DFT results

Cu$_{5}$Mg (C2/m, monoclinic), (100) facet, 11.6 Å thin film
functional: WC
remark: doubtful: it includes the strain energy of another functional's geometry
surface energy σ: 2.17 J/m^2

PtRhMnMg (F$\bar{4}$3m, cubic), (110) facet, 4.3 Å thin film
functional: LDA
remark: doubtful: it includes the strain energy of another functional's geometry
surface energy σ: 1.83 J/m^2